{"formula": "gas-phase ligand exchange NbH3Cp2 + AlCl3 → NbH2Cp2Cl + AlHCl2", "xc": "transition-state theory with Eckart tunneling on ωB97M-V//ωB97X-D3(BJ)", "remark": "not checked against measurements; overstated, as the saddle lies below the reactants; the pair may be trapped as a complex", "log10 of the reaction probability per collision (100 °C, high-pressure limit)": -8.7, "log10 of the reaction probability per collision (200 °C, high-pressure limit)": -6.8, "log10 of the reaction probability per collision (300 °C, high-pressure limit)": -5.9, "log10 of the reaction probability per collision (400 °C, high-pressure limit)": -5.7}
{"formula": "the gas-phase protolysis SiHCl2F + HF → SiCl2F2 + H2", "xc": "transition-state theory with Eckart tunneling on ωB97M-V//ωB97X-D3(BJ)", "remark": "this method missed its lab check on rates", "log10 of the reaction probability per collision (100 °C, high-pressure limit)": -22.2, "log10 of the reaction probability per collision (200 °C, high-pressure limit)": -18.5, "log10 of the reaction probability per collision (300 °C, high-pressure limit)": -16.0, "log10 of the reaction probability per collision (400 °C, high-pressure limit)": -14.2}